Calculated properties

HSE12 gives a (001)-oriented Zn2La4O surface (I4/mmm) (7.3 Å thick layer) a calculated energy band gap of 0.00 eV.